Calculations on an O atom (bonded to 1 In, 1 Ga and 1 Zn at 1.83 to 2.08 Å) in amorphous InGaZnO4 cooled from the melt at 270 K/ps (defect-free, quenched sample 1) with HSE06 on r²SCAN geometries (remark: such values missed their lab check; a learned potential made the glass) yield a NQCC C_Q for ¹⁷O of 5.05 MHz.